DFT results

When the conversion of acac* and O* into CH$_3$C(O)CHC(CH$_2$)O* and OH* over Ru(0001) (acac: acetylacetonate) is calculated with rev-vdW-DF2 (remark: this method missed its lab check), the E$_a$ relative to separately adsorbed reactants is 1.30 eV.
When the reaction CH3NCH2* + O* → CH3NCH* + OH* on Mo(111) is calculated with optB88-vdW//rev-vdW-DF2 (remark: the same calculation in rev-vdW-DF2 missed its lab check), the E$_a$ relative to separately adsorbed reactants is 1.06 eV.